DFT results

According to r²SCAN with semicore states, a Ga atom (bonded to 5 O at 1.83 to 2.21 Å) in InGaZnO4 quenched into the amorphous state at 3 K ps⁻¹ (quenched sample no. 1, free of defects) (remark: such values missed their lab check; a learned potential made the glass) has a NQCC C_Q for Ga-71 of -14.4 MHz.